Task: estimate the DFT-LDA result for ScHg3C in Pm-3m, #221.
Answer: density of states within about 0.2 eV of the Fermi energy 0.551 states/eV per atom, isotropic shear modulus μ (Hill approximation) 14.36 GPa, Young's modulus E in the Hill approximation 40.83 GPa, elastic stiffness c11 111.8 GPa, elastic stiffness c12 73.91 GPa and elastic stiffness c44 11.92 GPa

Task: estimate the DFT (PBEsol) result for MgIr2Al in Fm-3m, #225.
Answer: density of states within about 0.2 eV of the Fermi energy 0.284 states/eV per atom and average Fermi velocity 9.277 10⁵ m/s

Q: What does SCAN give for HgSn4S2Te3 in I4mm (at 1 GPa)?
A: The density of states within about 0.2 eV of the Fermi energy is 0.289 states/eV per atom.

Task: estimate the r2SCAN meta-GGA result for Ti3VSi2Ge2 in Pmmm, #47 (remark: doubtful: the average over energy may be far from the value at the Fermi level itself, and can even change the other way).
Answer: density of states within about 0.2 eV of the Fermi energy 0.585 states/eV per atom

Q: What does PBE+D3(BJ) give for InVP2I2 in P-6m2 (+1% biaxial strain in the (0001) plane, other dimensions held)?
A: The density of states within about 0.2 eV of the Fermi energy is 0.469 states/eV per atom, the ΔE vs. the undeformed cell is 1.906 meV/atom and the average in-plane stress (tensile positive) is 1.258 GPa.

Task: estimate the DFT (PBEsol) result for Mg4Sb2Se in P4/mmm, #123.
Answer: density of states within about 0.2 eV of the Fermi energy 0.386 states/eV per atom

Task: estimate the DFT-LDA result for SnZnSSe in P4/mmm, #123.
Answer: density of states within about 0.2 eV of the Fermi energy 0.232 states/eV per atom and average Fermi velocity 8.387 10⁵ m/s

Task: estimate the SCAN result for SnPb3 in P-4m2, #115.
Answer: density of states within about 0.2 eV of the Fermi energy 0.232 states/eV per atom